| Compound | Symmetry | System | Theory | Remark | Result |
|---|---|---|---|---|---|
| chalcopyrite ZnSnP2 | I-42d | - | HSE06 | without LO-TO splitting | highest phonon wavenumber at q = 0 (without LO–TO splitting) 361 cm⁻¹ |
| Fe2RuCuSr2Si4 | C222 | - | r²SCAN+rVV10 | - | mean density of states in a window of roughly ±0.2 eV centred on E_F 0.527 states/eV per atom; electron spin polarization in an energy window around E_F -24.03 %; maximum spin magnetic moment on a single atom 2.504 μB |
| Al2NP | P3m1 | +1% biaxial strain in the (0001) plane | HSE06 | - | calculated VBM–CBM gap 0.77 eV |
| Cu8Ru | I4/mmm | - | OFR2 | doubtful: it includes the strain energy of another functional's geometry | ΔH_f 0.14 eV atom⁻¹ |